| Compound | System | Theory | Remark | Mg 2p3/2 core-level shift with respect to the substrate line [eV] | Initial-state component of the Mg 2p3/2 binding energy shift with respect to the substrate line [eV] | Mg 2p3/2 core-level shift from the substrate line (final-state part only) [eV] |
|---|---|---|---|---|---|---|
| clean MgO(100) surface | surface Mg atom (bonded to 5 O, and to F of the adsorbate; 0.3 Å above the adsorbate-free surface's top heavy atom) beside reacted XeF2 (split into Xe (with no bond to the surface) and 2 × F (on Mg)), coverage 0.71 per nm² | r2SCAN ΔSCF on r2SCAN+rVV10 geometries | its lab check passed, but had no case like this; other products may be lower | 0.75 | 0.40 | 0.35 |